Simulation summary

| formula | symmetry | system | functional | remark | result | experiment |
|---|---|---|---|---|---|---|
| Ba-Al-Sn compound Ba3Al2Sn3 | P2_1/m, No. 11 | neutral tin vacancy defect (3-fold site), 32-atom host supercell, chemical potentials taken from the elemental phases | PET-OMat-S (machine-learned potential) | - | defect formation energy 1.5 eV | - |
| MoCrCN | P-3m1, No. 164 | (11-20) face, 6.9 Å slab | DFT-r2SCAN | doubtful | specific surface energy 2.9 J/m² | - |
| La-Rh-In compound La2RhIn8 | Cmmm, No. 65 | - | r2SCAN+SOC | - | density of states N(E) averaged over approximately E_F ± 0.4 eV 0.391 states/eV per atom | - |
| FrICl2 | R-3m, No. 166 | selenium at the iodine position, substituted fraction x = 1/8 | TASK | - | total spin magnetic moment of the cell 0.998 Bohr magnetons; highest spin magnetic moment among all atomic sites 0.486 Bohr magnetons | - |
| gamma-TeO2 | - | cobalt at the tellurium position, substituted fraction x = 1/8 | DFT-HSE06 | - | calculated largest spacing between adjacent energy levels near the Fermi level 1.808 eV; calculated electronic gap between occupied and empty levels 1.808 eV; total spin magnetic moment of the cell 5 Bohr magnetons; highest spin magnetic moment among all atomic sites 3.150 Bohr magnetons | undoped TeO2 (α, P41212): optical gap = 3.75 eV |
| Y-Ru-Ni compound Y5Ru4Ni | P4/mmm, No. 123 | - | MACE-MPA-0 (machine-learned potential) | - | lowest optical phonon frequency at Γ (imaginary shown as negative) 41.69 cm^-1 | - |
| BiSeO | I4/mmm | N substituting for O, 1 in 10 | DFT-HSE06 | - | calculated largest spacing between adjacent energy levels near the Fermi level 1.136 eV; calculated electronic gap between occupied and empty levels 0.000 eV | - |
| Pt3AgCu8 | C2/m | - | PET-OMat-S (machine-learned potential) | - | ΔE_f -0.1 eV/atom | - |
| ScSi2TaO8 | I-4m2, No. 119 | - | SevenNet-0+D3(BJ) (machine-learned potential) | - | K_0 221 GPa | - |
| Mg2TiO4 (magnesium titanium oxide) | Pbam, No. 55 | neutral magnesium-on-titanium antisite, 28-atom host supercell, chemical potentials taken from the elemental phases | DFT-r2SCAN | - | defect formation energy 7.2 eV | - |
| TaHfSe3Te | P3m1, No. 156 | iodine at the tellurium position, substituted fraction x = 1/4 | rev-vdW-DF2 | - | density of states N(E) averaged over approximately E_F ± 0.4 eV 0.368 states/eV per atom | - |
| AlGa2B2P5 | Cm, No. 8 | sulfur at the phosphorus position (site 5 of 5), 6.67% S-doped | v2-sregTM | - | calculated largest spacing between adjacent energy levels near the Fermi level 0.819 eV; calculated electronic gap between occupied and empty levels 0.000 eV | - |
| BaCaNi2Si2 (barium calcium nickel silicide) | P4mm, No. 99 | potassium at the barium position, substituted fraction x = 1/4 | rev-vdW-DF2 | - | density of states N(E) averaged over approximately E_F ± 0.4 eV 0.701 states/eV per atom | - |
| LaAlWO6 | P312 | - | DFT-HSE06 | - | average volume per atom 13 Å³/atom | - |
| Ti5V3C4 (titanium vanadium carbide) | Cm, No. 8 | neutral carbon vacancy defect (site 3 of 4), 36-atom host supercell, chemical potentials taken from the elemental phases | DFT-PBEsol | - | defect formation energy 2.6 eV | - |
| Cs2NaCrF6 | Fm-3m | - | DFT-PBEsol | - | highest spin magnetic moment among all atomic sites 2.506 Bohr magnetons | - |